polar orthorhombic (Pca21) HfO$_2$ with Y on 6.25% of the cation sites and F on 3.12% of the anion sites, fully relaxed, single Hf$_{30}$Y$_2$O$_{62}$F$_2$ SQS by HSE06 (remark: not checked against measurements) => Hill average of the bulk modulus, K$_H$ 213 GPa, shear modulus (Voigt–Reuss–Hill average) 113 GPa
aqueous half-reaction [Ru(OH)(H2O)5]²⁺ + e⁻ ⇌ [Ru(OH)(H2O)5]⁺ by r2SCAN-D4/SMD//B3LYP-D4 with no outer waters and a literature proton hydration energy (remark: the same calculation in ωB97M-V/SMD missed its lab check; the method's mean absolute error on like measurements is 0.26 V) => standard reduction potential E° versus the standard hydrogen electrode -0.47 V
clean molybdenum (110) surface, reaction Ru(EtCp)2 → C14H17Ru* + H* (by C-H scission; Ru(EtCp)2 = bis(ethylcyclopentadienyl)ruthenium) at a full inhibitor layer of butylphosphonic acid (bound by BuPO3H2 → PC4H10O3* + ½ H2; 5.9 per nm²), less one molecule per cell,, A = 1.54 nm², P = 10 Pa by transition-state theory on r2SCAN+rVV10 (remark: not checked against measurements; a structure isn't fully relaxed; from a constrained structure, not a true saddle; the reference layer relaxed to a lower form; with estimated vibrations) => Arrhenius parameter E$_a$ for the rate constant from the adsorbed state at 250 °C 3.93 eV, log10 of the prefactor of the reaction from the adsorbed state in s⁻¹ at 250 °C 12.9, log k (base 10, k in s⁻¹) for the surface reaction from the adsorbed state at 250 °C -25.0, log10 of the reactive sticking probability at 250 °C -37.9
ordered Hf$_{0.5}$Zr$_{0.5}$O$_2$ [Pc], nitrogen dopant on an oxygen site adjacent to a silicon dopant on a hafnium site (NO–SiHf), polar orthorhombic phase, Hf and Zr in alternate (001) planes, charge -1, on the O site with 2 Hf at 2.12 to 2.24 Å and 2 Zr at 2.15 to 2.26 Å, atom: Hf with 6 O at 2.03 to 2.29 Å and 1 N at 2.23 Å, 2.2 Å from the defect by r2SCAN => Hf Bader charge q (ground state) 2.63 e, Hf Bader charge variation ΔQ with respect to the perfect lattice -0.03 e